Q: What does HSE06 at r2SCAN's lattice give for the complex formed by the O self-interstitial and the O self-interstitial in baddeleyite (zirconium dioxide) (charge +2, C1 symmetry)?
A: The mean distance from O to 2 O neighbours (for the defect's O with the shorter distance to its nearest O) is 1.426 Å and the bond length O-O (the 2nd shortest at the defect) is 1.452 Å.

Q: What does HSE06 at r2SCAN's lattice give for interstitial O next to interstitial O in β-Ga2O3 in C2/m (charge +2, at a 3-fold site of O, C1 symmetry)?
A: The mean distance from O to 2 O neighbours (for the other of the defect's two O) is 1.392 Å and the mean distance from O to 2 O neighbours (for one of the defect's two O) is 1.390 Å.

Q: What does RPBE at r2SCAN's lattice give for interstitial O in monoclinic HfO2 in P21/c (charge +2, C1 symmetry)?
A: The average O–O bond length over 2 bonds to the defect O is 1.507 Å.